{"compound": "Mo adatom on bare TiN(111), Ti-terminated", "method": "RPBE", "remark": "the same calculation in r2SCAN+rVV10 missed its lab check on metal adatoms; the program warned about an electronic state; the slab's magnetism may be an artefact", "adatom binding energy relative to the free atom (negative = bound) [eV]": -3.922}
{"compound": "gaseous IrHCl3", "system": "name: trichlorohydridoiridium", "method": "ωB97M-V without VV10//ωB97X-D3(BJ)", "dipole moment [D]": 0.27}
{"compound": "Si22C22O33H66 model of organosilicate glass (SiCOH) with a methyl-to-silicon ratio of 1", "system": "one NH3 molecule, one cell's bottleneck site, center-to-nearest-atom distance 1.5 Å in the unperturbed glass, closest contact pair H/H at 2.00 Å, evaluated at the saddle point", "method": "r²SCAN+rVV10", "remark": "the glass is a bond-switching model; one of the path's saddles is unconfirmed, so the barrier may be too low", "7th highest guest harmonic frequency in the frozen-host approximation [cm^-1]": 300, "8th highest guest harmonic frequency in the frozen-host approximation [cm^-1]": 270, "9th highest guest harmonic frequency in the frozen-host approximation [cm^-1]": 230, "10th highest guest harmonic frequency in the frozen-host approximation [cm^-1]": 150, "11th highest guest harmonic frequency in the frozen-host approximation [cm^-1]": 140}
{"compound": "amorphous WO3 with 4.1 OH per nm² (a model of tungsten's native oxide) versus methylated amorphous SiO2 (a model of SiOCH), with 2.8 Si-CH3 and 1.4 OH per nm²", "system": "initial uptake of bis(ethylcyclopentadienyl)ruthenium with no inhibitor, precursor partial pressure 10 Pa", "method": "transition-state theory on r²SCAN+rVV10 (no better than guessing on published processes)", "remark": "this method missed its lab check on sticking probabilities; first steps on ideal surfaces, not a film's selectivity; one patch of a glass that a learned potential made; the slab may have a lower form; this approach missed its lab check on selectivity; uptake on SiOCH may be too high; uptake on oxidised W may be too low", "decimal log of the ratio of uptake rates on oxidized W and on SiOCH at 250 °C": 10.7, "decimal log of the ratio of uptake rates on oxidized W and on SiOCH at 350 °C": 9.1}